Computed values

## GeSi10C (P3m1), -3% biaxial strain in the (0001) plane, other dimensions held
SOGGA results
remark: without LO-TO splitting
ω$_{max}$(Γ): 734 1/cm

## Nb1 Ru3 Ta1 (Cmcm)
DFT-PBEsol results
remark: without LO-TO splitting
ω$_{max}$(Γ): 247 1/cm

## CsI2 (C2/m), +6.75% shear strain between [010] and [100]
MACE-MPA-0+D3(BJ) (machine-learned potential) results
remark: without LO-TO splitting
ω$_{max}$(Γ): 174 1/cm

## Cu1 Fe2 Pd4 Pt1 (Cmmm), at 16 GPa
EAM (force field) results
remark: without LO-TO splitting
ω$_{max}$(Γ): 282 1/cm

## Al1 B1 N2 (P3m1)
DFT-r2SCAN results
remark: without LO-TO splitting
ω$_{max}$(Γ): 1023 1/cm

## C2 Mo1 N2 Nb3 (P4/mmm)
PET-OMat-S (machine-learned potential) results
remark: without LO-TO splitting
ω$_{max}$(Γ): 536 1/cm

## Al1 Lu1 O8 Ta2 (P2/m)
DFT-r2SCAN results
remark: without LO-TO splitting
ω$_{max}$(Γ): 838 1/cm

## Ba2 Ca1 S4 Sr1 (P2/m), +2.25% uniaxial strain along [100]
DFT-HSE06 results
remark: without LO-TO splitting
ω$_{max}$(Γ): 249 1/cm

## Sn2SiC (P3m1), -1% uniaxial strain along [0001]
DFT-PBEsol results
remark: without LO-TO splitting
ω$_{max}$(Γ): 542 1/cm

## Mo1 S3 Te1 W1 (P3m1)
r²SCAN+D3(BJ) results
remark: without LO-TO splitting
ω$_{max}$(Γ): 458 1/cm

## CdCoNiPb (F-43m)
SevenNet-0 (machine-learned potential) results
remark: without LO-TO splitting
ω$_{max}$(Γ): 146 1/cm

## Cs3 S3 Sb1 (R3m)
PET-MAD-S 1.6+D3(BJ) (machine-learned potential) results
remark: without LO-TO splitting
ω$_{max}$(Γ): 328 1/cm

## Li2 Mg1 N2 Zn1 (R3m), +4.5% shear strain between [11-20] and [1-100]
r²SCAN+D4 results
remark: without LO-TO splitting
ω$_{max}$(Γ): 576 1/cm

## Mg1 Pb1 S1 Se1 (I4$_{1}$md)
DFT-PBEsol results
remark: without LO-TO splitting
ω$_{max}$(Γ): 284 1/cm

## Ag2 S1 Si1 Te3 Zn1 (Cm)
DFT-r2SCAN results
remark: without LO-TO splitting
ω$_{max}$(Γ): 439 1/cm

## Hg3SeTe2 (I-4m2), -2.25% uniaxial strain along [100]
DFT-PBEsol results
remark: without LO-TO splitting
ω$_{max}$(Γ): 151 1/cm

## Au1 Br1 C1 O1 (Pmmn)
r²SCAN+D3(BJ) results
remark: without LO-TO splitting
ω$_{max}$(Γ): 2187 1/cm

## Cd1 O6 Sr2 Zn3 (C2), on the lattice of Ba2Zn3CdO6
SevenNet-l3i5 (machine-learned potential) results
remark: without LO-TO splitting
ω$_{max}$(Γ): 543 1/cm

## C49 TiSi2 (Cmcm), +2% biaxial strain in the (100) plane
DFT (LDA) results
remark: without LO-TO splitting
ω$_{max}$(Γ): 454 1/cm

## As1 Cs5 Cu1 Sb1 (R3m)
DFT-HSE06 results
remark: without LO-TO splitting
ω$_{max}$(Γ): 244 1/cm

## gamma′-TaCo$_{3}$, +2.4% biaxial strain in the (111) plane
EAM (force field) results
remark: without LO-TO splitting
ω$_{max}$(Γ): 275 1/cm

## Ag2 Cd1 Se2 Te2 Ti1 (Fmm2)
DFT-PBEsol results
remark: without LO-TO splitting
ω$_{max}$(Γ): 317 1/cm

## Ir1 Li1 S2 (R$\bar{3}$m)
DFT-PBEsol results
remark: without LO-TO splitting
ω$_{max}$(Γ): 340 1/cm

## ordered Ga$_{0.5}$In$_{0.5}$S (R$\bar{3}$m)
DFT-r2SCAN results
remark: without LO-TO splitting
ω$_{max}$(Γ): 299 1/cm

## Zr2SiAsTe2 (P-4m2), on the lattice of Zr2GeAsTe2
rVV10 results
remark: without LO-TO splitting
ω$_{max}$(Γ): 299 1/cm

## yttrium fluoroselenide (P$\bar{6}$m2)
PET-MAD-S 1.6 (machine-learned potential) results
remark: without LO-TO splitting
ω$_{max}$(Γ): 335 1/cm

## As1 In3 Sb2 (P3m1), on the lattice of In3PSb2
PET-MAD-S 1.6 (machine-learned potential) results
remark: without LO-TO splitting
ω$_{max}$(Γ): 214 1/cm

## InB3As2SbP (Pm)
PET-MAD-S 1.6 (machine-learned potential) results
remark: without LO-TO splitting
ω$_{max}$(Γ): 759 1/cm

## Co1 Mn1 (Pmma)
PET-OMat-S (machine-learned potential) results
remark: without LO-TO splitting
ω$_{max}$(Γ): 293 1/cm

## CoCuSn8 (C222), on the lattice of CuPtSn8
DFT-r2SCAN results
remark: without LO-TO splitting
ω$_{max}$(Γ): 177 1/cm

## Cu1 Ge2 La2 Pd1 (P$\bar{6}$m2)
DFT-r2SCAN results
remark: without LO-TO splitting
ω$_{max}$(Γ): 227 1/cm

## Hf1 Mo2 N6 Nb3 (P3m1)
PET-OMAD-S (machine-learned potential) results
remark: without LO-TO splitting
ω$_{max}$(Γ): 650 1/cm